Calculated properties

When a 2D form of ordered HfSe0.25S0.75Te is calculated with HSE (remark: doubtful), the IP is 4.9 eV.
When the (11-20) surface of ordered In0.8Ga0.2P in R3m (thickness t = 6.1 Å) is calculated with GGA-PBE, the IP is 5.3 eV.
We ran PBEsol+U on a 2D form of NiO2 (in-plane strain εxx = εyy = -1.5%) and found that its IP is 9.0 eV.
When a 2D form of ZrSSe in R3m (thickness 1 layer) is calculated with r²SCAN+rVV10 (remark: doubtful), the IP is 6.8 eV.